Within PBEsol ΔSCF on HSE06 geometries, a Si atom (bonded to 2 O at 1.58 to 1.66 Å and 2 N at 1.72 to 1.87 Å; 2.5 Å from the defect's centre; 1.4 Å into the amorphous Si2N2O from the interface) at a Si dangling bond (backed by two N and one O) (charge +1; 3.6 Å into the amorphous Si2N2O from the interface) in a stack of Si2N2O on Si(001) (remark: atoms' shifts narrowly missed their lab check; one small model of the interface; the frozen core made Si's shifts 12% too large in test molecules) is found to have a ΔBE (Si 2p, same atom, with defect minus without) of 1.13 eV, an initial-state part of the defect-induced Si 2p BE shift (same atom, with vs. without the defect) of 1.23 eV and a screening part of the defect-induced Si 2p core-level shift (same atom, with vs. without the defect) of -0.10 eV.

CH3CH2O* on Mo(110) at an EtCp precoverage of 2.3 nm⁻² (1.75 nm² cell) was studied in rev-vdW-DF2, where its d(O_ads–Mo_surf), shortest equals 2.16 angstrom, its length of the C–H bond in the adsorbed state equals 1.10 angstrom, its C–C bond distance in the adsorbate equals 1.51 angstrom and its length of the C–O bond in the adsorbed state equals 1.45 angstrom.

a free-standing (101) film of 8 cation layers cut from polar orthorhombic (Pca21) ZrO2 (polar axis c, with 1 × (O added as a peroxide) on each face per 37 Å² cell) was studied in HSE06 on r2SCAN+rVV10 geometries (remark: not checked against measurements; it may have no barrier to the lower form; only metastable; the k-mesh can miss a band edge), where its ionization potential of the positively poled surface equals 4.59 eV, its E_vac − E_VBM at the negative polar surface equals 7.67 eV, its χ (P⁺ surface) equals 1.86 eV, its electron affinity of the negative polar surface equals 4.95 eV and its calculated band gap (counting any surface states) equals 2.73 eV.

Within HISS, an N dangling bond (backed by two Si) with added CH3 near the interface of Si4O5N2 on Si(001) (4.5 Å into the amorphous Si4O5N2 from interface 2) (remark: one site in one model; the site was built around H, so may be tight; a lower structure may be missing; not checked against measurements) is found to have an E_B vs. free CH3 radical, positive if bound, constant charge 0 of 3.65 eV, an E_b (positive = bound) vs. free CH3 radical, E_F = E_VBM of Si of 3.60 eV, a binding energy (positive if bound) relative to a free CH3 radical, Fermi level at mid-gap of Si of 2.89 eV and an energy to remove the bound CH3 as a free radical, with E_F at the CBM of Si of 2.19 eV.